Calculated properties

amorphous mixed oxide of indium, gallium and zinc in the atomic proportions 3:2:1, O atom (bonded to 2 In and 1 Ga; 2.94 Å from the defect) at an O vacancy with one H 3.5 Å away (charge -1; as H on metal; the missing O was bonded to 1 Ga and 3 Zn; the metals nearest to the vacant site are Zn at 1.5 Å, Ga at 1.7 Å, Zn at 2.0 Å, In at 3.3 Å and Ga at 3.5 Å) by r²SCAN (remark: not checked against measurements; a learned potential made the glass; metals trap two of the electrons, and in HSE06 such forms are almost never as stable as charge +1; without the cell's charged background, about 0.2 eV higher per unit of positive charge; with the core hole its sign may differ) => O 1s binding energy shift in the initial-state approximation, relative to the O mean in the pristine film -0.23 eV, initial-state O 1s core-level binding energy shift relative to the same atom in the defect-free structure -0.07 eV
amorphous In-Zn-O with In:Zn = 2:1, O atom (bonded to 2 In and 2 Zn; 2.79 Å from the defect) at an O vacancy (charge 0; the missing O was bonded to 3 In; nearest metals In at 1.6 Å, In at 2.0 Å, In at 2.1 Å, Zn at 3.6 Å and Zn at 3.6 Å) by r²SCAN (remark: not checked against measurements; a learned potential made the glass; with the core hole its sign may differ) => O 1s binding energy shift in the initial-state approximation, relative to the O mean in the pristine film 0.12 eV, initial-state O 1s core-level binding energy shift relative to the same atom in the defect-free structure 0.27 eV
amorphous Ga-Zn-O with Ga:Zn = 1:1, O atom (bonded to 2 Ga and 2 Zn; 3.12 Å from the defect) at an O vacancy with one H 4.0 Å away (charge -1; as H on metal; the missing O was bonded to 2 Ga and 2 Zn; the metals nearest to the vacant site are Ga at 1.3 Å, Zn at 1.8 Å, Zn at 2.1 Å, Zn at 3.2 Å and Zn at 3.4 Å) by r²SCAN (remark: not checked against measurements; a learned potential made the glass; metals trap two of the electrons; without the cell's charged background, about 0.2 eV higher per unit of positive charge; with the core hole its sign may differ) => O 1s binding energy shift in the initial-state approximation, relative to the O mean in the pristine film 0.29 eV, initial-state O 1s core-level binding energy shift relative to the same atom in the defect-free structure -0.30 eV
amorphous Ga-Zn-O with Ga:Zn = 5:1, O atom (bonded to 2 Ga and 1 Zn; 3.45 Å from the defect) at interstitial H (charge +1; as a hydroxyl; nearest metals Ga at 2.5 Å, Ga at 2.6 Å, Ga at 3.1 Å, Ga at 3.4 Å and Ga at 3.5 Å) by r²SCAN (remark: not checked against measurements; a learned potential made the glass; without the cell's charged background, about 0.2 eV higher per unit of positive charge; with the core hole its sign may differ) => O 1s binding energy shift in the initial-state approximation, relative to the O mean in the pristine film -0.05 eV, initial-state O 1s core-level binding energy shift relative to the same atom in the defect-free structure 0.07 eV
amorphous mixed oxide of indium, gallium and zinc in the atomic proportions 1:3:6, O atom (neighbours Ga at 1.82 Å (which has 4 O), Ga at 1.85 Å (4 O), Zn at 2.16 Å (3 O); 2.55 Å from the defect) at an O vacancy holding one H (charge -1; as H on metal; the missing O was bonded to 4 Zn; nearest metals Zn at 1.6 Å, Zn at 1.8 Å, Zn at 1.8 Å, Zn at 2.3 Å and Zn at 3.1 Å) by r²SCAN (remark: not checked against measurements; a learned potential made the glass; metals trap two of the electrons, and in HSE06 such forms are almost never as stable as charge +1; without the cell's charged background, about 0.2 eV higher per unit of positive charge; with the core hole its sign may differ) => O 1s binding energy shift in the initial-state approximation, relative to the O mean in the pristine film -0.01 eV, initial-state O 1s core-level binding energy shift relative to the same atom in the defect-free structure -0.42 eV
amorphous In-Ga-O with In:Ga = 1:1, O atom (bonded to 2 In and 1 Ga; 2.91 Å from the defect) at an O vacancy holding two H (charge +2; as one H on metal and a hydroxyl; the missing O was bonded to 2 In and 1 Ga; nearest metals Ga at 1.8 Å, In at 2.3 Å, In at 2.9 Å, In at 3.7 Å and Ga at 3.7 Å) by r²SCAN (remark: not checked against measurements; a learned potential made the glass; without the cell's charged background, about 0.2 eV higher per unit of positive charge; with the core hole its sign may differ) => O 1s binding energy shift in the initial-state approximation, relative to the O mean in the pristine film -0.40 eV, initial-state O 1s core-level binding energy shift relative to the same atom in the defect-free structure 0.05 eV
amorphous In-Ga-O with In:Ga = 1:2, O atom (bonded to 2 In and 1 Ga; 2.93 Å from the defect) at interstitial H (charge -1; as a hydroxyl; nearest metals Ga at 2.4 Å, Ga at 2.5 Å, Ga at 2.8 Å, In at 2.9 Å and In at 3.2 Å) by r²SCAN (remark: not checked against measurements; a learned potential made the glass; metals trap two of the electrons, and in HSE06 such forms are almost never as stable as charge +1; includes a lasting rearrangement of the glass; without the cell's charged background, about 0.2 eV higher per unit of positive charge; with the core hole its sign may differ) => O 1s binding energy shift in the initial-state approximation, relative to the O mean in the pristine film -0.15 eV, initial-state O 1s core-level binding energy shift relative to the same atom in the defect-free structure -0.11 eV
amorphous Ga-Zn-O with Ga:Zn = 2:1, O atom (neighbours Ga at 1.89 Å (which has 3 O), Ga at 1.89 Å (4 O), Zn at 1.95 Å (4 O); 3.06 Å from the defect) at an O vacancy (charge 0; the missing O was bonded to 3 Ga; nearest metals Ga at 1.3 Å, Ga at 1.8 Å, Ga at 2.9 Å, Zn at 3.4 Å and Ga at 3.5 Å) by r²SCAN (remark: not checked against measurements; a learned potential made the glass; includes a lasting rearrangement of the glass; with the core hole its sign may differ) => O 1s binding energy shift in the initial-state approximation, relative to the O mean in the pristine film -0.31 eV, initial-state O 1s core-level binding energy shift relative to the same atom in the defect-free structure -0.64 eV
amorphous Ga-Zn-O with Ga:Zn = 1:2, O atom (bonded to 1 Ga and 3 Zn; 3.35 Å from the defect) at interstitial H (charge -1; as a hydroxyl; nearest metals Zn at 2.3 Å, Zn at 2.4 Å, Zn at 2.6 Å, Zn at 2.7 Å and Ga at 3.0 Å) by r²SCAN (remark: not checked against measurements; a learned potential made the glass; metals trap two of the electrons, and in HSE06 such forms are almost never as stable as charge +1; includes a lasting rearrangement of the glass; without the cell's charged background, about 0.2 eV higher per unit of positive charge; with the core hole its sign may differ) => O 1s binding energy shift in the initial-state approximation, relative to the O mean in the pristine film -0.33 eV, initial-state O 1s core-level binding energy shift relative to the same atom in the defect-free structure -0.31 eV
amorphous In-Ga oxide (In:Ga = 1:5), O atom (bonded to 3 Ga; 2.75 Å from the defect) (the lower in shift of 2 such) at an O vacancy with one H 3.2 Å away (charge -1; as H on metal; the missing O was bonded to 3 Ga; the metals nearest to the vacant site are Ga at 1.6 Å, In at 1.8 Å, Ga at 2.1 Å, Ga at 3.1 Å and Ga at 3.4 Å) by r²SCAN (remark: not checked against measurements; a learned potential made the glass; metals trap two of the electrons, and in HSE06 such forms are almost never as stable as charge +1; without the cell's charged background, about 0.2 eV higher per unit of positive charge; with the core hole its sign may differ) => O 1s binding energy shift in the initial-state approximation, relative to the O mean in the pristine film -0.21 eV, initial-state O 1s core-level binding energy shift relative to the same atom in the defect-free structure -0.32 eV
amorphous In-Ga-Zn oxide (In:Ga:Zn = 1:2:1), O atom (bonded to 1 In and 2 Ga; 2.86 Å from the defect) at interstitial H (charge -1; as a hydroxyl; nearest metals Ga at 2.2 Å, Zn at 2.4 Å, Zn at 2.5 Å, Ga at 2.5 Å and Zn at 2.6 Å) by r²SCAN (remark: not checked against measurements; a learned potential made the glass; metals trap two of the electrons, and in HSE06 such forms are almost never as stable as charge +1; includes a lasting rearrangement of the glass; without the cell's charged background, about 0.2 eV higher per unit of positive charge; with the core hole its sign may differ) => O 1s binding energy shift in the initial-state approximation, relative to the O mean in the pristine film 0.15 eV, initial-state O 1s core-level binding energy shift relative to the same atom in the defect-free structure 0.16 eV
amorphous In-Ga-O with In:Ga = 2:1, O atom (neighbours In at 2.06 Å (which has 6 O), In at 2.09 Å (5 O), In at 2.12 Å (6 O), In at 2.36 Å (6 O)), quenched structure 4, no defects by r²SCAN (remark: not checked against measurements; a learned potential made the glass) => O 1s binding energy shift in the initial-state approximation, relative to the O mean in the pristine film -0.09 eV
amorphous mixed oxide of indium, gallium and zinc in the atomic proportions 2:3:1, O atom (bonded to 2 In and 1 Ga; 2.64 Å from the defect) at interstitial H (charge -1; as H on metal; nearest metals In at 2.0 Å, In at 2.0 Å, Ga at 2.6 Å, Zn at 3.2 Å and In at 3.3 Å) by r²SCAN (remark: not checked against measurements; a learned potential made the glass; usually not the lowest form at this charge; without the cell's charged background, about 0.2 eV higher per unit of positive charge; with the core hole its sign may differ) => O 1s binding energy shift in the initial-state approximation, relative to the O mean in the pristine film -0.23 eV, initial-state O 1s core-level binding energy shift relative to the same atom in the defect-free structure -0.05 eV
amorphous-phase InGaZnO4, O atom (bonded to 2 In and 2 Zn; 2.48 Å from the defect) at an O vacancy holding one H (charge -1; as H on metal; the missing O was bonded to 2 In and 1 Zn; nearest metals In at 1.8 Å, In at 1.9 Å, Zn at 2.2 Å, Ga at 2.8 Å and Ga at 3.0 Å) by r²SCAN (remark: not checked against measurements; a learned potential made the glass; the structure isn't a minimum in HSE06; it may ionize in a larger cell; metals trap two of the electrons, and in HSE06 such forms are almost never as stable as charge +1; without the cell's charged background, about 0.2 eV higher per unit of positive charge; with the core hole its sign may differ) => O 1s binding energy shift in the initial-state approximation, relative to the O mean in the pristine film -0.17 eV, initial-state O 1s core-level binding energy shift relative to the same atom in the defect-free structure 0.13 eV
amorphous mixed oxide of indium, gallium and zinc in the atomic proportions 2:1:2, O atom (bonded to 2 In and 1 Zn; 2.85 Å from the defect) at an O vacancy holding one H (charge -1; as H on metal; the missing O was bonded to 3 In and 1 Zn; nearest metals In at 1.8 Å, In at 2.2 Å, Zn at 2.2 Å, In at 2.3 Å and Zn at 3.7 Å) by r²SCAN (remark: not checked against measurements; a learned potential made the glass; it may ionize in a larger cell; metals trap two of the electrons, and in HSE06 such forms are almost never as stable as charge +1; without the cell's charged background, about 0.2 eV higher per unit of positive charge; with the core hole its sign may differ) => O 1s binding energy shift in the initial-state approximation, relative to the O mean in the pristine film -0.23 eV, initial-state O 1s core-level binding energy shift relative to the same atom in the defect-free structure -0.06 eV